Simulation summary

Crystal; Symmetry; System; Theory; Density of electronic states g(E) within roughly 0.2 eV on either side of the Fermi level [states/eV per atom]; Strain-induced change in total energy [meV per atom]; Mean biaxial stress (tension positive) [GPa]
TaC; P-62m; -3% biaxial strain in (10-10), no Poisson relaxation; r²SCAN; 0.579; 47.08; -21.92